* Se₈Ta₂VW (P3m1): HSE06 hybrid DFT (remark: doubtful) density of states within about 0.4 eV of the Fermi level 0.284 states/eV per atom, spin polarisation near the Fermi level 4.48 %
* C₂₀H₂₀F₆O₄PS₁₂ (P1̄), under 1 GPa: DFT-LDA density of states within about 0.4 eV of the Fermi level 0.064 states/eV per atom
* CrHgO₂ (R3̄m), two-up, two-down spin sequence: mBEEF density of states within about 0.4 eV of the Fermi level 0.625 states/eV per atom, largest spin moment on one atom 2.443 μB, energy relative to the parallel start 135.1 meV per Cr atom
* MnNiZn₆ (I4/mmm), under 3 GPa: DFT-LDA density of states within about 0.4 eV of the Fermi level 0.405 states/eV per atom, largest spin moment on one atom 2.275 μB
* Ga₂Mn₂Si (P3̄m1), (112̄0)-layered antiferromagnetic order: r2SCAN meta-GGA density of states within about 0.4 eV of the Fermi level 0.547 states/eV per atom, largest spin moment on one atom 2.573 μB
* BaCaZn2Sn2 (Imm2), at 2 GPa: r2SCAN meta-GGA density of states within about 0.4 eV of the Fermi level 0.247 states/eV per atom
* MnRu8Pt2Pd (Amm2): r2SCAN+rVV10 (remark: not the ground state) density of states within about 0.4 eV of the Fermi level 1.019 states/eV per atom, spin polarisation near the Fermi level -0.43 %, largest spin moment on one atom 3.775 μB
* GaGeIn₂Zn₂ (P1̄), P1̄ ordered phase, 67% dissimilar pairs: r2SCAN+SOC density of states within about 0.4 eV of the Fermi level 0.337 states/eV per atom
* Al₇Cu₂Ni₅ (Cmmm): AM05 density of states within about 0.4 eV of the Fermi level 0.316 states/eV per atom
* SnC8Si3 (P3m1): mBEEF density of states within about 0.4 eV of the Fermi level 0.094 states/eV per atom
* TaOsP (Pnma): r2SCAN meta-GGA density of states within about 0.4 eV of the Fermi level 0.323 states/eV per atom
* AgAu₂Ba₄CuO₈ (I4/mmm), under 10 GPa: vdW-DF (remark: doubtful: the average over energy may be far from the value at the Fermi level itself, and can even change the other way) density of states within about 0.4 eV of the Fermi level 0.594 states/eV per atom
* NiS₄V₂ (C2/m): r2SCAN meta-GGA (remark: doubtful: a missing or small moment may come from starting with too little spin, or none) density of states within about 0.4 eV of the Fermi level 0.663 states/eV per atom, shear modulus (Hill average) 62.60 GPa, Young's modulus (Hill average) 156.9 GPa
* O₄TaTi (P2/c): DFT (PBEsol) density of states within about 0.4 eV of the Fermi level 0.449 states/eV per atom, spin polarisation near the Fermi level 56.37 %, largest spin moment on one atom 0.618 μB
* Al₃CeIn₅Pd₂ (Cm), (100) biaxial strain, ε = -3%: HSE06 hybrid DFT density of states within about 0.4 eV of the Fermi level 0.227 states/eV per atom, spin polarisation near the Fermi level -0.27 %, largest spin moment on one atom 0.995 μB
* Ba₄BiO₆ (R3̄c), (101̄0) biaxial strain, ε = -1.2%: HSE06 hybrid DFT density of states within about 0.4 eV of the Fermi level 0.227 states/eV per atom, energy relative to the unstrained cell 2.423 meV/atom, mean in-plane stress, positive in tension -1.760 GPa
* HfV (Pm3̄m), parallel spins: WC density of states within about 0.4 eV of the Fermi level 1.815 states/eV per atom, spin polarisation near the Fermi level -6.49 %, largest spin moment on one atom 1.062 μB
* TaGeNi12Ga2 (I4/mmm), -1.5% biaxial strain in the (001) plane: DFT (PBEsol) density of states within about 0.4 eV of the Fermi level 0.772 states/eV per atom, energy relative to the unstrained cell 3.889 meV/atom, mean in-plane stress, positive in tension -3.819 GPa
* AlMn₂Pd₃ (P4mm), spin-unpolarized: DFT-LDA density of states within about 0.4 eV of the Fermi level 1.435 states/eV per atom
* Mo₂Se₈TaV (Pmm2): r2SCAN+D3(BJ) density of states within about 0.4 eV of the Fermi level 0.444 states/eV per atom, spin polarisation near the Fermi level -11.80 %, largest spin moment on one atom 0.911 μB
* ZrSn3S7Te (P3m1): rev-vdW-DF2 density of states within about 0.4 eV of the Fermi level 0.217 states/eV per atom
* Cu₃MgNi₃Sc₅ (Imm2): r2SCAN meta-GGA density of states within about 0.4 eV of the Fermi level 0.626 states/eV per atom
* RuSiZr (Pnma): BEEF-vdW density of states within about 0.4 eV of the Fermi level 0.528 states/eV per atom
* NbS₈Ta₂Ti (P2/m), applied [100]–[001] shear of +5.4%: r2SCAN+rVV10 density of states within about 0.4 eV of the Fermi level 0.466 states/eV per atom